According to transition-state theory on HSE06-D3(BJ)//r2SCAN+rVV10, the etch step (*Ge)2(*GeCl)GeCl + H2O(g) → (*Ge)2GeCl(OH) + *GeHCl (H2O breaking the Ge-Ge dimer bond) on Ge(100)-(2×1), with one Cl on each dimer atom (1.28 nm² cell) (remark: r2SCAN+rVV10 missed its lab check on barriers) has a log10 of the forward rate constant (s⁻¹) at 25 °C, starting from the adsorbed reactant of -11.9, a log10 of the forward rate constant (s⁻¹) at 250 °C, starting from the adsorbed reactant of -1.7 and a log10 of the forward rate constant (s⁻¹) at 600 °C, starting from the adsorbed reactant of 3.8. According to transition-state theory on ωB97M-V//r2SCAN+rVV10, the reaction O-H* + O-In(NMe2)2* → (O)2In(NMe2)* + HNMe2 (later ligand exchange; following O-H* + In(NMe2)3 → O-In(NMe2)2* + HNMe2; the grafted In is bonded to two O of the surface) on hydroxylated bixbyite In2O3(111), with 3.4 bridging OH per nm² (1.78 nm² cell) (remark: r2SCAN+rVV10 missed its lab check on barriers; the products lie above the transition state) has a log₁₀ of the first-order rate constant for barrier crossing at 100 °C, in s⁻¹ of 11.5, a log₁₀ of the first-order rate constant for barrier crossing at 200 °C, in s⁻¹ of 11.8, a log₁₀ of the first-order rate constant for barrier crossing at 300 °C, in s⁻¹ of 11.9 and a log₁₀ of the first-order rate constant for barrier crossing at 400 °C, in s⁻¹ of 12.1. At the transition-state theory on HSE06-D3(BJ)//r2SCAN+rVV10 level, the reaction Si-N-H* + AlCl3 → Si-N-AlCl2* + HCl (next cycle's ligand exchange; following N-H* + SiCl4 → N-SiCl3* + HCl and then N-SiCl3* + NH3 → N-SiCl2(NH2)* + HCl and then N-SiCl2(NH2)* + NH3 → N-SiCl(NH2)2* + HCl and then N-SiCl(NH2)2* + NH3 → N-Si(NH2)3* + HCl; the grafted Si is bonded to one NH of the surface) on β-Si3N4(0001) slab with 6.0 NH2 and 6.0 NH surface sites per nm² (computational cell spanning 1.50 nm^2) (remark: r2SCAN+rVV10 missed its lab check on barriers; the products lie above the transition state) shows a log_10 k(100 °C) for barrier crossing by the adsorbed reactant (k in s⁻¹) of 2.4, a log_10 k(200 °C) for barrier crossing by the adsorbed reactant (k in s⁻¹) of 4.4, a log_10 k(300 °C) for barrier crossing by the adsorbed reactant (k in s⁻¹) of 5.8 and a log_10 k(400 °C) for barrier crossing by the adsorbed reactant (k in s⁻¹) of 6.7. At the transition-state theory on ωB97M-V//r2SCAN+rVV10 level, the reaction Al(CH3)3(g) → Al(CH3)2* + CH3* (dissociative adsorption; Al(CH3)2 goes to the N atom and CH3 to the Ga atom) at two top atoms that face each other across a trough (bare Ga and bare N) on clean GaN(10-10) (1.32 nm² cell) (remark: r2SCAN+rVV10 missed its lab check on barriers) shows a base-10 logarithm of the rate constant (s⁻¹) at 700 °C, with the adsorbed state as the initial state of 11.2, a base-10 logarithm of the rate constant (s⁻¹) at 900 °C, with the adsorbed state as the initial state of 11.4 and a base-10 logarithm of the rate constant (s⁻¹) at 1100 °C, with the adsorbed state as the initial state of 11.5. According to transition-state theory on HSE06-D3(BJ)//r2SCAN+rVV10, the reaction SnCl3* → SnCl2* + Cl* (decomposition of an adsorbed fragment; the group's Cl moves to a surface Si atom that is three or more bonds from its site, and its Sn atom bonds to a surface Si atom that is three or more bonds from its site) at neighbouring atoms of two dimers in one row (Si-SnCl3 and Si-Cl) on otherwise bare Si(001)-2×1 (computational cell spanning 2.36 nm^2) (remark: r2SCAN+rVV10 missed its lab check on barriers; a state with two lone dangling bonds may have a lower, spin-polarized form; its electronic state is in doubt; the surface rearranged as it relaxed) has a base-10 logarithm of the rate constant in s⁻¹ for crossing the activation barrier at 400 °C of 7.7, a base-10 logarithm of the rate constant in s⁻¹ for crossing the activation barrier at 600 °C of 8.8, a base-10 logarithm of the rate constant in s⁻¹ for crossing the activation barrier at 800 °C of 9.5 and a base-10 logarithm of the rate constant in s⁻¹ for crossing the activation barrier at 1000 °C of 9.9. At the transition-state theory on RPBE//r2SCAN+rVV10 level, the reaction OH* → O* + H* (ligand's decomposition on a metal; following H2O → OH* + H) on bare Co(0001) (0.84 nm² cell) (remark: not checked against measurements) shows a log₁₀ of the first-order rate constant for barrier crossing at 100 °C, in s⁻¹ of 1.3, a log₁₀ of the first-order rate constant for barrier crossing at 200 °C, in s⁻¹ of 3.8, a log₁₀ of the first-order rate constant for barrier crossing at 300 °C, in s⁻¹ of 5.3 and a log₁₀ of the first-order rate constant for barrier crossing at 400 °C, in s⁻¹ of 6.5. According to transition-state theory on rev-vdW-DF2//r2SCAN+rVV10, the reaction F* + H* → HF(g) (recombinative desorption) at the two atoms of one dimer (C-F and C-H) on 2×1-reconstructed diamond(001) surface, otherwise fully H-terminated (1.01 nm² simulation cell) (remark: r2SCAN+rVV10 missed its lab check on barriers) has a log₁₀ of the first-order rate constant for barrier crossing at 700 °C, in s⁻¹ of -0.8, a log₁₀ of the first-order rate constant for barrier crossing at 900 °C, in s⁻¹ of 2.0 and a log₁₀ of the first-order rate constant for barrier crossing at 1100 °C, in s⁻¹ of 3.9. According to transition-state theory on r2SCAN+rVV10, the reaction O-H* + ZnEt2 → O-ZnEt* + C2H6 (first ligand exchange) on hydroxylated wurtzite ZnO(10-10), with 3.0 terminal OH, 3.0 bridging OH and 3.0 H2O per nm² (1.34 nm² cell) (remark: this method missed its lab check on barriers) has a base-10 logarithm of the rate constant (s⁻¹) at 100 °C, with the adsorbed state as the initial state of 7.9, a base-10 logarithm of the rate constant (s⁻¹) at 200 °C, with the adsorbed state as the initial state of 9.1, a base-10 logarithm of the rate constant (s⁻¹) at 300 °C, with the adsorbed state as the initial state of 9.8 and a base-10 logarithm of the rate constant (s⁻¹) at 400 °C, with the adsorbed state as the initial state of 10.4. According to transition-state theory on rev-vdW-DF2//r2SCAN+rVV10, the reaction O-SiMe2Cl* + NH3 → O-SiMe2(NH2)* + HCl (co-reactant's ligand exchange; following O-H* + SiMe2Cl2 → O-SiMe2Cl* + HCl; the grafted Si is bonded to one O of the surface) on hydroxylated α-cristobalite SiO2(101) (single silanols, 4.9 OH/nm²) (computational cell spanning 1.63 nm^2) (remark: r2SCAN+rVV10 missed its lab check on barriers; a higher saddle may lie on the way; the products lie above the transition state) has a log_10 k(300 °C) for barrier crossing by the adsorbed reactant (k in s⁻¹) of 4.1 and a log_10 k(400 °C) for barrier crossing by the adsorbed reactant (k in s⁻¹) of 5.2. At the transition-state theory on ωB97M-V//r2SCAN+rVV10 level, the reaction CH3* → CH2* + H* (decomposition of an adsorbed fragment; the group's H moves to a surface P atom that is three or more bonds from its site, and its C atom bonds to a surface In atom that is two bonds from its site) at two bonded surface atoms (In-CH3 and P-H) on otherwise clean InP(110) surface (1.47 nm² simulation cell) (remark: r2SCAN+rVV10 missed its lab check on barriers) shows a log₁₀ of the first-order rate constant for barrier crossing at 400 °C, in s⁻¹ of -11.1, a log₁₀ of the first-order rate constant for barrier crossing at 550 °C, in s⁻¹ of -6.8 and a log₁₀ of the first-order rate constant for barrier crossing at 700 °C, in s⁻¹ of -3.8. According to transition-state theory on r2SCAN+rVV10, the reaction PHC(CH3)3* → PH* + H* + CH2C(CH3)2(g) (β-hydride elimination; the group's β H atom goes to a surface As atom that is three or more bonds from its site) at two bonded surface atoms (Ga-PHC(CH3)3 and As-H) on otherwise clean GaAs(110) surface (1.35 nm² simulation cell) (remark: not checked against measurements; a higher saddle may lie on the way) has a log₁₀ of the first-order rate constant for barrier crossing at 400 °C, in s⁻¹ of -4.6, a log₁₀ of the first-order rate constant for barrier crossing at 550 °C, in s⁻¹ of -1.3 and a log₁₀ of the first-order rate constant for barrier crossing at 700 °C, in s⁻¹ of 1.0. At the transition-state theory on ωB97M-V//r2SCAN+rVV10 level, the ligand transfer F* + AlCl2(CH3) → Cl* + AlFCl(CH3), which hands Cl to a top La atom (originally bonded to 9 F) on LaF3(0001) (in-plane supercell area: 1.33 nm2) (remark: r2SCAN+rVV10 missed its lab check on barriers; a higher saddle may lie on the way; a lower path may exist; other bonds change too; the products lie above the transition state) shows a base-10 logarithm of the forward rate constant in s⁻¹ at 150 °C, with the adsorbed state as the initial state of 2.2, a base-10 logarithm of the forward rate constant in s⁻¹ at 250 °C, with the adsorbed state as the initial state of 4.1 and a base-10 logarithm of the forward rate constant in s⁻¹ at 350 °C, with the adsorbed state as the initial state of 5.4. At the transition-state theory on rev-vdW-DF2//r2SCAN+rVV10 level, the reaction N-AlMe2* + NH2 → N-AlMe(NH2)* + Me (ligand's substitution by a radical; following N-H* + AlMe3 → N-AlMe2* + CH4; the grafted Al is bonded to one N and one NH2 of the surface) on AlN(10-10), with one NH2 on each top Al and one H on each top N (0.93 nm² cell) (remark: not checked against measurements) shows a base-10 logarithm of the rate constant (s⁻¹) at 300 °C, with the adsorbed state as the initial state of 4.7 and a base-10 logarithm of the rate constant (s⁻¹) at 400 °C, with the adsorbed state as the initial state of 5.8. At the transition-state theory on ωB97M-V//r2SCAN+rVV10 level, the reaction Ga(C2H5)3(g) → Ga(C2H5)2* + C2H5* (dissociative adsorption; Ga(C2H5)2 goes to the Sb atom and C2H5 to the In atom) at two bonded surface atoms (bare In and bare Sb) on bare InSb(110) (1.80 nm² simulation cell) (remark: r2SCAN+rVV10 missed its lab check on barriers) shows a base-10 logarithm of the rate constant (s⁻¹) at 300 °C, with the adsorbed state as the initial state of 9.4, a base-10 logarithm of the rate constant (s⁻¹) at 400 °C, with the adsorbed state as the initial state of 9.8 and a base-10 logarithm of the rate constant (s⁻¹) at 500 °C, with the adsorbed state as the initial state of 10.1. According to transition-state theory on RPBE//r2SCAN+rVV10, the etch step *Ni + *I → NiI(g) (the Ni is an adatom, and takes I from the terrace) on Ni(111) with 1.2×10¹⁴ cm⁻² I adsorbed on the terrace (in-plane supercell area: 0.83 nm2) (remark: not checked against measurements; the products lie above the transition state) has a log10 of the barrier-crossing rate constant in s⁻¹ at 25 °C of 10.5, a log10 of the barrier-crossing rate constant in s⁻¹ at 250 °C of 11.4 and a log10 of the barrier-crossing rate constant in s⁻¹ at 600 °C of 11.8. At the transition-state theory on rev-vdW-DF2//r2SCAN+rVV10 level, the reaction O-H* + ZnMe2 → O-ZnMe* + CH4 (first ligand exchange) on OH-covered a-InGaZnO4 with 6.9 OH sites per nm² (computational cell spanning 1.16 nm^2) (remark: r2SCAN+rVV10 missed its lab check on barriers; one patch of a glass that a learned potential made) shows a log_10 k(300 °C) for barrier crossing by the adsorbed reactant (k in s⁻¹) of 8.6 and a log_10 k(400 °C) for barrier crossing by the adsorbed reactant (k in s⁻¹) of 9.2. According to transition-state theory on RPBE//r2SCAN+rVV10, the etch step (*Si)GeF3 + HF(g) + H2O(g) → *SiH + GeF4(g) + H2O(g) (HF breaking the last Ge-Si back bond, with H2O as the proton's relay; once the site has reacted with 2 HF) on H/Si0.5Ge0.5(100)-(2×1) at a coverage of one H on each dimer atom (reaction site: Ge, initial bonds to F: 1.73, 1.75 and 1.75 Å, to Si: 2.39 Å, bond broken: 2.39 Å, cell area: 1.22 nm²) (remark: r2SCAN+rVV10 missed its lab check on barriers; a lower path may exist; one random arrangement of the alloy) has a log10 of the forward rate constant (s⁻¹) at 25 °C, starting from the adsorbed reactant of -32.9 and a log10 of the forward rate constant (s⁻¹) at 250 °C, starting from the adsorbed reactant of -14.2. At the transition-state theory on HSE06-D3(BJ)//r2SCAN+rVV10 level, the reaction Cl* + H* → HCl(g) (recombinative desorption) at two bonded surface atoms (In-Cl and As-H) on otherwise clean InAs(110) (1.57 nm² cell) (remark: r2SCAN+rVV10 missed its lab check on barriers) shows a log₁₀ of the first-order rate constant for barrier crossing at 400 °C, in s⁻¹ of 3.7, a log₁₀ of the first-order rate constant for barrier crossing at 550 °C, in s⁻¹ of 5.4 and a log₁₀ of the first-order rate constant for barrier crossing at 700 °C, in s⁻¹ of 6.6. According to transition-state theory on r2SCAN+rVV10, the reaction AlMe3 → AlMe2* + Me* (dissociative adsorption) on monoclinic-phase WO3(001) with no adsorbates (1.08 nm² simulation cell) (remark: this method missed its lab check on barriers; charge probably enters the slab's conduction band, so it's sensitive to the k-mesh and method) has a base-10 logarithm of the rate constant (s⁻¹) at 100 °C, with the adsorbed state as the initial state of 2.5, a base-10 logarithm of the rate constant (s⁻¹) at 200 °C, with the adsorbed state as the initial state of 4.3, a base-10 logarithm of the rate constant (s⁻¹) at 300 °C, with the adsorbed state as the initial state of 5.5 and a base-10 logarithm of the rate constant (s⁻¹) at 400 °C, with the adsorbed state as the initial state of 6.3. According to transition-state theory on ωB97M-V//r2SCAN+rVV10, the reaction O-H* + SiH3(NiPr2) → O-SiH3* + HNiPr2 (first ligand exchange) on hydroxylated m-HfO2(-111) (2.3 terminal OH, 2.3 bridging OH and 2.3 H2O per nm²) (1.31 nm² simulation cell) (remark: r2SCAN+rVV10 missed its lab check on barriers; a higher saddle may lie on the way; the products lie above the transition state) has a base-10 logarithm of the rate constant (s⁻¹) at 100 °C, with the adsorbed state as the initial state of 6.9, a base-10 logarithm of the rate constant (s⁻¹) at 200 °C, with the adsorbed state as the initial state of 7.9, a base-10 logarithm of the rate constant (s⁻¹) at 300 °C, with the adsorbed state as the initial state of 8.6 and a base-10 logarithm of the rate constant (s⁻¹) at 400 °C, with the adsorbed state as the initial state of 9.0. According to transition-state theory on rev-vdW-DF2//r2SCAN+rVV10, the reaction O-H* + FeCp2 → O-Fe(C5H5)* + CpH (first ligand exchange) on hydroxylated α-Al2O3(0001), with 15.3 bridging OH per nm² (1.37 nm² cell) (remark: r2SCAN+rVV10 missed its lab check on barriers; a spin crossing wasn't calculated; its electronic state is in doubt) has a base-10 logarithm of the rate constant (s⁻¹) at 100 °C, with the adsorbed state as the initial state of -37.1, a base-10 logarithm of the rate constant (s⁻¹) at 200 °C, with the adsorbed state as the initial state of -26.2, a base-10 logarithm of the rate constant (s⁻¹) at 300 °C, with the adsorbed state as the initial state of -19.1 and a base-10 logarithm of the rate constant (s⁻¹) at 400 °C, with the adsorbed state as the initial state of -14.1. At the transition-state theory on HSE06-D3(BJ)//r2SCAN+rVV10 level, the reaction O-Ti(NMe2)3* + O3 → O-Ti(NMe2)2(NMeCH2-OOOH)* (oxidant's insertion; following O-H* + Ti(NMe2)4 → O-Ti(NMe2)3* + HNMe2; the grafted Ti is bonded to one O of the surface) on hydroxylated anatase TiO2(001), with 4.7 terminal OH per nm² (1.28 nm² cell) (remark: not checked against measurements; an electron probably moves on adsorption; one determinant describes ozone poorly; the starting surface has a lower form; the surface has already gained unpaired spins) shows a base-10 logarithm of the rate constant (s⁻¹) at 100 °C, with the adsorbed state as the initial state of 7.2, a base-10 logarithm of the rate constant (s⁻¹) at 200 °C, with the adsorbed state as the initial state of 8.4, a base-10 logarithm of the rate constant (s⁻¹) at 300 °C, with the adsorbed state as the initial state of 9.2 and a base-10 logarithm of the rate constant (s⁻¹) at 400 °C, with the adsorbed state as the initial state of 9.8. According to transition-state theory on rev-vdW-DF2//r2SCAN+rVV10, the reaction N-H* + Si2Cl6 → N-Si(SiCl3)Cl2* + HCl (first ligand exchange; SiCl3 = trichlorosilyl) on NH-terminated TiN(111) with NH at every N site of the next layer (0.93 nm² simulation cell) (remark: r2SCAN+rVV10 missed its lab check on barriers; a lower path may exist) has a base-10 logarithm of the rate constant (s⁻¹) at 300 °C, with the adsorbed state as the initial state of 0.7 and a base-10 logarithm of the rate constant (s⁻¹) at 400 °C, with the adsorbed state as the initial state of 2.3. According to transition-state theory on ωB97M-V//r2SCAN+rVV10, the reaction PH2C(CH3)3(g) → PHC(CH3)3* + H* (dissociative adsorption; PHC(CH3)3 goes to the Ga atom and H to the Sb atom) at two bonded surface atoms (bare Ga and bare Sb) on bare GaSb(110) (1.58 nm² simulation cell) (remark: r2SCAN+rVV10 missed its lab check on barriers) has a base-10 logarithm of the rate constant (s⁻¹) at 400 °C, with the adsorbed state as the initial state of 0.0, a base-10 logarithm of the rate constant (s⁻¹) at 550 °C, with the adsorbed state as the initial state of 2.4 and a base-10 logarithm of the rate constant (s⁻¹) at 700 °C, with the adsorbed state as the initial state of 4.1.